Calculated properties

[HSE06] monoclinic Li5AgO4 (C2/m): calculated bandgap = 2.93 eV